Calculated properties

DFT (r2SCAN) run on ZrFeZn4 [#216] finished: imaginary part of the dielectric constant due to interband transitions at 0.5 eV = 78, imaginary part of the dielectric constant due to interband transitions at 0.75 eV = 64, imaginary part of the dielectric constant due to interband transitions at 1 eV = 54, imaginary part of the dielectric constant due to interband transitions at 1.25 eV = 43, imaginary part of the dielectric constant due to interband transitions at 1.5 eV = 32, imaginary part of the dielectric constant due to interband transitions at 2 eV = 22
DFT (r2SCAN) run on Zr3Ni2AuZn3 [#189] finished: imaginary part of the dielectric constant due to interband transitions at 3 eV = 15, imaginary part of the dielectric constant due to interband transitions at 5 eV = 7.7
DFT (r2SCAN) run on HfRhIr2 [#123] finished: imaginary part of the dielectric constant due to interband transitions at 0.5 eV = 37, imaginary part of the dielectric constant due to interband transitions at 0.75 eV = 33, imaginary part of the dielectric constant due to interband transitions at 1 eV = 43, imaginary part of the dielectric constant due to interband transitions at 1.25 eV = 40, imaginary part of the dielectric constant due to interband transitions at 1.5 eV = 27, imaginary part of the dielectric constant due to interband transitions at 2 eV = 20
DFT (r2SCAN) run on Hf6CoSi2 [#189] finished: imaginary part of the dielectric constant due to interband transitions at 0.5 eV = 66, imaginary part of the dielectric constant due to interband transitions at 0.75 eV = 35, imaginary part of the dielectric constant due to interband transitions at 1 eV = 27, imaginary part of the dielectric constant due to interband transitions at 1.25 eV = 22, imaginary part of the dielectric constant due to interband transitions at 1.5 eV = 25, imaginary part of the dielectric constant due to interband transitions at 2 eV = 20
DFT (r2SCAN) run on Yb3TlN [#221] finished: imaginary part of the dielectric constant due to interband transitions at 0.5 eV = 45, imaginary part of the dielectric constant due to interband transitions at 0.75 eV = 20, imaginary part of the dielectric constant due to interband transitions at 1 eV = 9.1, imaginary part of the dielectric constant due to interband transitions at 1.25 eV = 6.4, imaginary part of the dielectric constant due to interband transitions at 1.5 eV = 6.9, imaginary part of the dielectric constant due to interband transitions at 2 eV = 8.8
DFT (r2SCAN) run on Co2Zr3B2N3 [#139] finished: imaginary part of the dielectric constant due to interband transitions at 0.5 eV = 9.0, imaginary part of the dielectric constant due to interband transitions at 0.75 eV = 18, imaginary part of the dielectric constant due to interband transitions at 1 eV = 17, imaginary part of the dielectric constant due to interband transitions at 1.25 eV = 12, imaginary part of the dielectric constant due to interband transitions at 1.5 eV = 11, imaginary part of the dielectric constant due to interband transitions at 2 eV = 11
DFT (r2SCAN) run on La3ZnGa2 [P-3m1] finished: imaginary part of the dielectric constant due to interband transitions at 0.5 eV = 41, imaginary part of the dielectric constant due to interband transitions at 0.75 eV = 27, imaginary part of the dielectric constant due to interband transitions at 1 eV = 39, imaginary part of the dielectric constant due to interband transitions at 1.25 eV = 40, imaginary part of the dielectric constant due to interband transitions at 1.5 eV = 36, imaginary part of the dielectric constant due to interband transitions at 2 eV = 26
DFT (r2SCAN) run on InSn2 [#139] finished: imaginary part of the dielectric constant due to interband transitions at 0.5 eV = 153, imaginary part of the dielectric constant due to interband transitions at 0.75 eV = 81, imaginary part of the dielectric constant due to interband transitions at 1 eV = 50, imaginary part of the dielectric constant due to interband transitions at 1.25 eV = 36, imaginary part of the dielectric constant due to interband transitions at 1.5 eV = 33, imaginary part of the dielectric constant due to interband transitions at 2 eV = 25
DFT (r2SCAN) run on Fe2AlSi [#123] finished: imaginary part of the dielectric constant due to interband transitions at 3 eV = 14, imaginary part of the dielectric constant due to interband transitions at 5 eV = 6.8
DFT (r2SCAN) run on TmRhSn [P-62m] finished: imaginary part of the dielectric constant due to interband transitions at 3 eV = 15, imaginary part of the dielectric constant due to interband transitions at 5 eV = 9.5
DFT (r2SCAN) run on Y2ScRh4Ge3 [#115] finished: imaginary part of the dielectric constant due to interband transitions at 0.5 eV = 53, imaginary part of the dielectric constant due to interband transitions at 0.75 eV = 42, imaginary part of the dielectric constant due to interband transitions at 1 eV = 32, imaginary part of the dielectric constant due to interband transitions at 1.25 eV = 21, imaginary part of the dielectric constant due to interband transitions at 1.5 eV = 18, imaginary part of the dielectric constant due to interband transitions at 2 eV = 17
DFT (r2SCAN) run on Pd5SnSb [P4/mmm] finished: imaginary part of the dielectric constant due to interband transitions at 3 eV = 9.4, imaginary part of the dielectric constant due to interband transitions at 5 eV = 5.9
DFT (r2SCAN) run on ScNiAuIn [#216] finished: imaginary part of the dielectric constant due to interband transitions at 0.5 eV = 75, imaginary part of the dielectric constant due to interband transitions at 0.75 eV = 31, imaginary part of the dielectric constant due to interband transitions at 1 eV = 32, imaginary part of the dielectric constant due to interband transitions at 1.25 eV = 18, imaginary part of the dielectric constant due to interband transitions at 1.5 eV = 14, imaginary part of the dielectric constant due to interband transitions at 2 eV = 10
DFT (r2SCAN) run on Mg2IrGa [#194] finished: imaginary part of the dielectric constant due to interband transitions at 0.5 eV = 62, imaginary part of the dielectric constant due to interband transitions at 0.75 eV = 25, imaginary part of the dielectric constant due to interband transitions at 1 eV = 16, imaginary part of the dielectric constant due to interband transitions at 1.25 eV = 17, imaginary part of the dielectric constant due to interband transitions at 1.5 eV = 11, imaginary part of the dielectric constant due to interband transitions at 2 eV = 14
DFT (r2SCAN) run on VNiRuIr [#47] finished: imaginary part of the dielectric constant due to interband transitions at 0.5 eV = 40, imaginary part of the dielectric constant due to interband transitions at 0.75 eV = 62, imaginary part of the dielectric constant due to interband transitions at 1 eV = 75, imaginary part of the dielectric constant due to interband transitions at 1.25 eV = 69, imaginary part of the dielectric constant due to interband transitions at 1.5 eV = 68, imaginary part of the dielectric constant due to interband transitions at 2 eV = 55
DFT (r2SCAN) run on MoRu6Ga5 [#71] finished: imaginary part of the dielectric constant due to interband transitions at 3 eV = 22, imaginary part of the dielectric constant due to interband transitions at 5 eV = 8.7
DFT (r2SCAN) run on Sr2IrSn6 [#38] finished: imaginary part of the dielectric constant due to interband transitions at 0.5 eV = 43, imaginary part of the dielectric constant due to interband transitions at 0.75 eV = 39, imaginary part of the dielectric constant due to interband transitions at 1 eV = 32, imaginary part of the dielectric constant due to interband transitions at 1.25 eV = 22, imaginary part of the dielectric constant due to interband transitions at 1.5 eV = 17, imaginary part of the dielectric constant due to interband transitions at 2 eV = 14
DFT (r2SCAN) run on Ti2Ni3CuAl2 [#156] finished: imaginary part of the dielectric constant due to interband transitions at 0.5 eV = 24, imaginary part of the dielectric constant due to interband transitions at 0.75 eV = 36, imaginary part of the dielectric constant due to interband transitions at 1 eV = 32, imaginary part of the dielectric constant due to interband transitions at 1.25 eV = 16, imaginary part of the dielectric constant due to interband transitions at 1.5 eV = 13, imaginary part of the dielectric constant due to interband transitions at 2 eV = 29
DFT (r2SCAN) run on Ag2In3Sn4 [#12] finished: imaginary part of the dielectric constant due to interband transitions at 0.5 eV = 157, imaginary part of the dielectric constant due to interband transitions at 0.75 eV = 116, imaginary part of the dielectric constant due to interband transitions at 1 eV = 76, imaginary part of the dielectric constant due to interband transitions at 1.25 eV = 48, imaginary part of the dielectric constant due to interband transitions at 1.5 eV = 32, imaginary part of the dielectric constant due to interband transitions at 2 eV = 21
DFT (r2SCAN) run on La2NiSi [Amm2] finished: imaginary part of the dielectric constant due to interband transitions at 0.5 eV = 56, imaginary part of the dielectric constant due to interband transitions at 0.75 eV = 48, imaginary part of the dielectric constant due to interband transitions at 1 eV = 33, imaginary part of the dielectric constant due to interband transitions at 1.25 eV = 28, imaginary part of the dielectric constant due to interband transitions at 1.5 eV = 26, imaginary part of the dielectric constant due to interband transitions at 2 eV = 25
DFT (r2SCAN) run on ordered LaIr2In0.5Ga1.5 [#115] finished: imaginary part of the dielectric constant due to interband transitions at 0.5 eV = 47, imaginary part of the dielectric constant due to interband transitions at 0.75 eV = 42, imaginary part of the dielectric constant due to interband transitions at 1 eV = 24, imaginary part of the dielectric constant due to interband transitions at 1.25 eV = 25, imaginary part of the dielectric constant due to interband transitions at 1.5 eV = 29, imaginary part of the dielectric constant due to interband transitions at 2 eV = 23
DFT (r2SCAN) run on SrCo3Ga2 [#191] finished: imaginary part of the dielectric constant due to interband transitions at 0.5 eV = 37, imaginary part of the dielectric constant due to interband transitions at 0.75 eV = 39, imaginary part of the dielectric constant due to interband transitions at 1 eV = 33, imaginary part of the dielectric constant due to interband transitions at 1.25 eV = 27, imaginary part of the dielectric constant due to interband transitions at 1.5 eV = 19, imaginary part of the dielectric constant due to interband transitions at 2 eV = 13
DFT (r2SCAN) run on Mg2Al [Cmcm] finished: imaginary part of the dielectric constant due to interband transitions at 0.5 eV = 154, imaginary part of the dielectric constant due to interband transitions at 0.75 eV = 109, imaginary part of the dielectric constant due to interband transitions at 1 eV = 66, imaginary part of the dielectric constant due to interband transitions at 1.25 eV = 46, imaginary part of the dielectric constant due to interband transitions at 1.5 eV = 32, imaginary part of the dielectric constant due to interband transitions at 2 eV = 16
DFT (r2SCAN) run on Ru2ZnSi [#225] finished: imaginary part of the dielectric constant due to interband transitions at 3 eV = 16, imaginary part of the dielectric constant due to interband transitions at 5 eV = 8.2